{"formula": "the gas-phase reaction MoCl4(thf)2 → MoCl4(thf) + THF", "case": "thf: tetrahydrofuran", "xc": "r²SCAN-D4//PBE0-D3(BJ)", "remark": "this method missed its lab check", "bond dissociation enthalpy at 298 K [kJ/mol]": 66.8}
{"formula": "diamond-cubic Ge", "sg": "Fd3̄m", "case": "hafnium at a substitutional site", "xc": "DFT-HSE06", "remark": "a further charge may be stable; this method missed its lab check", "only stable charge [e]": 0.00}
{"formula": "gas-phase fragmentation of the Pb(OH)₃⁻ anion to Pb(OH)₂⁻ and neutral OH", "xc": "ωB97M-V//ωB97X-D3(BJ)", "remark": "not checked against measurements", "dissociation energy at 0 K [eV]": 3.84}
{"formula": "amorphous Al₂O₃ surface bearing 7.2 OH groups per nm²", "case": "MoCl5 adsorbed on a full inhibitor layer of butylphosphonic acid (bound by BuPO3H2 + OH* → PC4H10O3* + H2O; 5.4 per nm²), less one molecule per cell,, lateral cell area 1.11 nm², under 10 Pa of gas", "xc": "transition-state theory on rev-vdW-DF2//r²SCAN+rVV10", "remark": "not checked against measurements; one patch of a glass that a learned potential made; the reference layer relaxed to a lower form; the slab has a lower form; with estimated vibrations", "log10 of the equilibrium fractional coverage by the intact molecule, ignoring reactions (400 °C)": -7.0}
{"formula": "CH₂CH₂CHC_ads on iridium (211)", "xc": "optB88-vdW//rev-vdW-DF2", "remark": "the same calculation in rev-vdW-DF2 missed its lab check", "formation energy (against CH4(g) and H2(g)) [eV]": 2.75}
{"formula": "gas-phase ligand-exchange reaction HfCl₄ + Si₂H₆ → HfHCl₃ + SiH₃SiH₂Cl", "xc": "ωB97M-V//ωB97X-D3(BJ)", "remark": "not checked against measurements", "activation enthalpy at 298 K (from separated reactants, singlet path) [kJ/mol]": 109.6}
{"formula": "dissociative attachment process e + SiOI₂ → O⁻ + SiI₂ in the gas phase", "xc": "r²SCAN-D4//ωB97X-D3(BJ)", "remark": "not checked against measurements", "thermochemical threshold energy at 0 K [eV]": 4.15}
{"formula": "isolated neutral Be–Ca atom pair", "case": "best candidate found for the electronic ground state", "xc": "scalar-relativistic r²SCAN", "energy of the next electron configuration found above the lowest (0.45 Å apart) [eV]": 0.39, "energy of the next electron configuration found above the lowest (0.6 Å apart) [eV]": 0.47, "energy of the next electron configuration found above the lowest (1.2 Å apart) [eV]": 0.97, "energy of the next electron configuration found above the lowest (1.3 Å apart) [eV]": 0.94, "energy of the next electron configuration found above the lowest (1.4 Å apart) [eV]": 0.80, "energy of the next electron configuration found above the lowest (1.5 Å apart) [eV]": 0.71}
{"formula": "clean (100)-oriented TiN surface", "case": "reaction MoCl5 → MoCl4* + Cl* at a full inhibitor layer of butyltrihydroxysilane (bound by Si(nBu)(OH)3 → SiC4H11O3* + ½ H2; 5.6 per nm²), less one molecule per cell,, lateral cell area 1.78 nm², under 10 Pa of gas", "xc": "transition-state theory on rev-vdW-DF2//r²SCAN+rVV10", "remark": "not checked against measurements; a product has no bond to the surface, and might desorb; an unconfirmed saddle; with estimated vibrations", "log10 of the reverse rate constant in s⁻¹ (400 °C)": 3.8}
{"formula": "gas-phase dissociative electron attachment e⁻ + IrCp(C2H4) → IrCp⁻ + C2H4", "xc": "ωB97M-V//ωB97X-D3(BJ)", "remark": "not checked against measurements", "thermochemical threshold energy at 0 K [eV]": 1.76}
{"formula": "isolated neutral In–Bi atom pair", "case": "zero of energy at infinitely separated atoms, lowest electronic state obtained", "xc": "scalar-relativistic MP2", "remark": "not checked against measurements", "interaction energy (0.9 Å apart) [eV]": 563.9, "interaction energy (1 Å apart) [eV]": 358.1, "interaction energy (1.1 Å apart) [eV]": 228.1}
{"formula": "the aqueous equilibrium [Hf(OH)4(H2O)2] + HSO4⁻ + H⁺ ⇌ [Hf(SO4)(OH)2(H2O)3] + H2O", "case": "ligand, in any protonation state: sulfate", "xc": "r²SCAN-D4/SMD//B3LYP-D4 with 12 explicit outer waters", "remark": "not checked against measurements, and ωB97M-V/SMD's mean absolute error on binding constants is 1.8 log units", "log10 of the equilibrium constant at 25 °C": 8.6}
{"formula": "Nb₄C₃", "sg": "Pm3̄m", "xc": "r²SCAN+rVV10//rev-vdW-DF2", "remark": "not checked against measurements; has imaginary modes", "harmonic enthalpy of formation at 298 K [eV/atom]": -0.546}
{"formula": "Cu3Al", "sg": "Pmmn", "case": "Al on Cu's site paired with one Cu vacancy, with the a axis shorter than b", "xc": "DFT-r2SCAN", "remark": "not checked against measurements; a lower path may exist", "migration volume (along a) [Å³]": 2.4, "Vineyard attempt frequency (along a) [THz]": 6.3, "magnitude of the saddle's imaginary frequency (along a) [THz]": 2.6}
{"formula": "the aqueous equilibrium [RuF(OH)(H2O)4]²⁺ + HF ⇌ [RuF2(H2O)4]²⁺ + H2O", "xc": "r²SCAN-D4/SMD//B3LYP-D4 with no outer waters", "remark": "not checked against measurements, and ωB97M-V/SMD's mean absolute error on binding constants is 8.1 log units", "log10 of the equilibrium constant at 25 °C": 1.0}
{"formula": "NO on Al-terminated θ-CuAl₂(001)", "xc": "detailed balance with unit sticking on RPBE//rev-vdW-DF2", "remark": "the same calculation in rev-vdW-DF2 missed its lab check on binding energies; some starts fell apart, so it may be short-lived", "log10 of the desorption rate constant in s⁻¹ (200 °C)": -10.9, "log10 of the desorption rate constant in s⁻¹ (300 °C)": -6.0, "log10 of the desorption rate constant in s⁻¹ (400 °C)": -2.7}